DFT results

4H-SiC (P6₃mc), Os(Si) defect, 4H polytype, charge +1, spin 1/2, on the quasi-cubic site of Si, about Cs symmetry, nucleus: Si with 4 C at 1.87 to 1.90 Å, 3.14 Å from the atom with the most spin, mean of 2 alike
functional: DFT-HSE06
remark: the isotropic part lacks core polarization
²⁹Si A-tensor principal component of least magnitude: -21.4 MHz
²⁹Si hyperfine parameter A2 (principal values ordered by magnitude): -21.7 MHz
²⁹Si HF tensor principal value Aii (largest in magnitude): -31.8 MHz